Computed values

At the rVV10 level, Hf3Se2Te4 (space group P-3m1) shows a calculated electronic band gap of 0.00 eV.
At the SevenNet-0+D3(BJ) (machine-learned potential) level, SiO2 (space group C2) ((010)-plane biaxial strain: -2.4%, cell clamped out of plane) shows an E_strained − E_unstrained of 4.004 meV atom⁻¹ and an average in-plane normal stress (+ tensile, − compressive) of -1.830 GPa.